S-site P in a sheet of WSSe (1/12 substitution) was studied in PET-OMat-S (machine-learned potential), where its ΔE$_{sub}$ equals 1.23 eV.

Within LDA, As substituting for Si (site 8 of 10) in Sn2GeSi5 (Cm) (1 in 30) (remark: doubtful: it includes the strain energy of another functional's geometry) is found to have a ΔE$_{sub}$ of 0.21 eV.

Ru-site Ir in LaRu$_{2}$Cd$_{2}$B (P4/mmm) (1/8 substitution) was studied in PBEsol, where its ΔE$_{sub}$ equals -0.72 eV.

Ir-site Ni in RuIrSi$_{2}$ (P4/mmm) (1/8 substitution) was studied in MACE-MPA-0 (machine-learned potential), where its ΔE$_{sub}$ equals 0.36 eV.

Within PBE, N-site O in HfNbCN (P3m1) (1/9 substitution) (remark: doubtful: it includes the strain energy of another functional's geometry) is found to have a ΔE$_{sub}$ of -1.56 eV.

Within PBE+D3(BJ), Te-site Bi in Pt$_{2}$SSe$_{2}$Te (Pm) (1/4 substitution) is found to have a ΔE$_{sub}$ of 0.16 eV.

Pb substituting for Li (site 2 of 2) in monoclinic Li2ZrO3 (C2/c) (1 in 12) was studied in PBE, where its ΔE$_{sub}$ equals 5.80 eV.

Sn-site As (next to 3 Au and 3 Cu) in Au$_{3}$CuSn$_{4}$ (P-3m1) (1/16 substitution) was studied in r²SCAN (remark: doubtful), where its ΔE$_{sub}$ equals 0.57 eV.

A Si substitutional in a sheet of C (in-plane biaxial strain ε = +3.2%, substitution fraction 1/32) was studied in SevenNet-l3i5 (machine-learned potential), where its ΔE$_{sub}$ equals 3.20 eV.

Te-site Se (3-fold site) in SnSb$_{2}$S$_{2}$Te$_{2}$ (R3m) (1/8 substitution) was studied in rev-vdW-DF2, where its ΔE$_{sub}$ equals -0.11 eV.

W substituting for Nb in NbP (I41md) (1 in 18) was studied in LDA, where its ΔE$_{sub}$ equals 1.00 eV.

Ga-site Sn (site 1 of 2) in Ga$_{2}$InBAs$_{4}$ (Pm) (1/8 substitution) was studied in PBE (remark: doubtful: it includes the strain energy of another functional's geometry), where its ΔE$_{sub}$ equals 0.87 eV.

B-site Zn in BAlSb$_{2}$ (R3m) (1/7 substitution) was studied in MACE-MPA-0 (machine-learned potential), where its ΔE$_{sub}$ equals -1.49 eV.

W-site Sb in WMoS$_{2}$Se$_{2}$ (P-6m2) (1/4 substitution) was studied in LDA (remark: doubtful: it includes the strain energy of another functional's geometry), where its ΔE$_{sub}$ equals 5.00 eV.

C substituting for B in α-MoB2 (P6/mmm) (1 in 16) was studied in r²SCAN, where its ΔE$_{sub}$ equals 1.94 eV.

Within PET-OMAD-S (machine-learned potential), Ge substituting for Si (site 2 of 2) in Pd2Si (P31m) (1 in 9) is found to have a ΔE$_{sub}$ of 0.75 eV.